LDA run on B82 Ni2In (remark: doubtful) finished: average DOS within approximately ±0.2 eV of the Fermi level = 0.668 states/eV per atom
r²SCAN run on Pt2PdNiSi4 in Pm, -1.5% biaxial strain in the (001) plane finished: average DOS within approximately ±0.2 eV of the Fermi level = 0.258 states/eV per atom
PBE run on W2CoB2 in Immm, at 2 GPa finished: average DOS within approximately ±0.2 eV of the Fermi level = 0.473 states/eV per atom
revTPSS run on NiCu in C2/m finished: average DOS within approximately ±0.2 eV of the Fermi level = 1.058 states/eV per atom, Fermi velocity averaged over the Fermi surface = 2.450 10⁵ m/s, spin polarisation near the Fermi level = -50.35 %, maximum spin magnetic moment on a single atom = 0.263 Bohr magnetons
PBEsol run on AuSbS2 in R-3m finished: average DOS within approximately ±0.2 eV of the Fermi level = 0.301 states/eV per atom, Fermi velocity averaged over the Fermi surface = 7.349 10⁵ m/s
r²SCAN run on Sn5Bi in R-3m finished: average DOS within approximately ±0.2 eV of the Fermi level = 0.417 states/eV per atom
PBE run on CdHgTe2 in P-6m2, under 2 GPa (remark: doubtful) finished: average DOS within approximately ±0.2 eV of the Fermi level = 0.261 states/eV per atom
PBE run on TiW3 in P2/m, uniaxial [001] strain of -0.75% finished: average DOS within approximately ±0.2 eV of the Fermi level = 0.839 states/eV per atom, E_strain = 0.601 meV per atom, axial stress under uniaxial loading (tensile positive) = -1.885 GPa
r²SCAN run on TaVMo2P4 in Pmm2 finished: average DOS within approximately ±0.2 eV of the Fermi level = 0.432 states/eV per atom
r²SCAN run on bcc Pb finished: average DOS within approximately ±0.2 eV of the Fermi level = 0.563 states/eV per atom, Fermi velocity averaged over the Fermi surface = 13.79 10⁵ m/s
PBEsol run on ZnMg3 in P63/mmc finished: average DOS within approximately ±0.2 eV of the Fermi level = 0.350 states/eV per atom
PBEsol run on anti-ThCr2Si2-type Er2BiO2 in I4/mmm (remark: doubtful) finished: average DOS within approximately ±0.2 eV of the Fermi level = 2.684 states/eV per atom
PBEsol run on AgCuS in P4/nmm, under 8 GPa (remark: doubtful) finished: average DOS within approximately ±0.2 eV of the Fermi level = 0.076 states/eV per atom
PBE run on B2 CoAl in Pm-3m finished: average DOS within approximately ±0.2 eV of the Fermi level = 0.430 states/eV per atom, Fermi velocity averaged over the Fermi surface = 2.838 10⁵ m/s, polycrystalline shear modulus in the Voigt-Reuss-Hill approximation = 109.7 GPa, Hill Young's modulus E_H = 273.5 GPa, c11 = 280.5 GPa, c12 = 130.0 GPa; vs experiment: Young's modulus = 300 GPa (B2, 250 K)
PBEsol run on In2AlN2As in P3m1 finished: average DOS within approximately ±0.2 eV of the Fermi level = 0.256 states/eV per atom
WC run on PdCo3 in Pm-3m finished: average DOS within approximately ±0.2 eV of the Fermi level = 1.111 states/eV per atom, Fermi velocity averaged over the Fermi surface = 3.242 10⁵ m/s, spin polarisation near the Fermi level = -72.66 %, maximum spin magnetic moment on a single atom = 1.772 Bohr magnetons
SCAN run on LaTi2Ga2Sb in P4mm, under 2 GPa finished: average DOS within approximately ±0.2 eV of the Fermi level = 0.805 states/eV per atom
vdW-DF2 run on shandite-type Ni3Sn2S2 in R-3m, +1% biaxial strain in the (11-20) plane finished: average DOS within approximately ±0.2 eV of the Fermi level = 0.454 states/eV per atom, E_strain = 0.768 meV per atom, mean in-plane normal stress in the tension-positive convention = 0.624 GPa
revPBE run on B2 AlPd in Pm-3m finished: average DOS within approximately ±0.2 eV of the Fermi level = 0.325 states/eV per atom
LAK run on Pb3CGe2 in P3m1 finished: average DOS within approximately ±0.2 eV of the Fermi level = 0.232 states/eV per atom
WC run on ScAs in P6_3/mmc, initial structure: wurtzite finished: average DOS within approximately ±0.2 eV of the Fermi level = 0.072 states/eV per atom
PBE run on WMoRu3Co3 in Pm finished: average DOS within approximately ±0.2 eV of the Fermi level = 0.740 states/eV per atom
PBE run on HfNb3Mo2C3 in P3m1 finished: average DOS within approximately ±0.2 eV of the Fermi level = 0.507 states/eV per atom
PBE run on FeCo3 in Pm-3m finished: average DOS within approximately ±0.2 eV of the Fermi level = 1.037 states/eV per atom, Fermi velocity averaged over the Fermi surface = 3.348 10⁵ m/s, spin polarisation near the Fermi level = -65.80 %, maximum spin magnetic moment on a single atom = 2.606 Bohr magnetons
PBEsol run on CdAgCu in Imma, under biaxial strain of -2% in the (010) plane finished: average DOS within approximately ±0.2 eV of the Fermi level = 0.330 states/eV per atom, E_strain = 5.507 meV per atom, mean in-plane normal stress in the tension-positive convention = -2.773 GPa
AM05 run on TaN in P6_3/mmc, under biaxial strain of -1.5% in the (0001) plane finished: average DOS within approximately ±0.2 eV of the Fermi level = 0.219 states/eV per atom, Fermi velocity averaged over the Fermi surface = 5.317 10⁵ m/s, E_strain = 11.98 meV per atom, mean in-plane normal stress in the tension-positive convention = -12.65 GPa
LDA run on WPI in P-6m2, on the lattice of WPBr finished: average DOS within approximately ±0.2 eV of the Fermi level = 0.557 states/eV per atom
r²SCAN run on TiMoN2 in P-6m2, under biaxial strain of -1% in the (0001) plane finished: average DOS within approximately ±0.2 eV of the Fermi level = 0.486 states/eV per atom, E_strain = 2.406 meV per atom, mean in-plane normal stress in the tension-positive convention = -4.122 GPa
PBEsol run on rock salt LuS in Fm-3m finished: average DOS within approximately ±0.2 eV of the Fermi level = 0.425 states/eV per atom, Fermi velocity averaged over the Fermi surface = 9.170 10⁵ m/s
PBEsol run on Hg2STe in Pmmn, lattice parameters set to Pb2STe values finished: average DOS within approximately ±0.2 eV of the Fermi level = 0.485 states/eV per atom
PBE run on Hf3Zr in Pmm2, under 0.5 GPa finished: average DOS within approximately ±0.2 eV of the Fermi level = 0.813 states/eV per atom, Fermi velocity averaged over the Fermi surface = 3.313 10⁵ m/s
PBEsol run on PtAl5 in P4/mmm finished: average DOS within approximately ±0.2 eV of the Fermi level = 0.377 states/eV per atom